Calculated properties

Fe2AlSi (space group Pm-3m) was studied in DFT (PBEsol), where its density of states N(E) averaged over approximately E_F ± 0.4 eV equals 0.845 states/eV per atom. Cd incorporated on the Ir sublattice in Al3Ir (space group P63/mmc) (12.5% Cd) was studied in HISS, where its density of states N(E) averaged over approximately E_F ± 0.4 eV equals 0.223 states/eV per atom.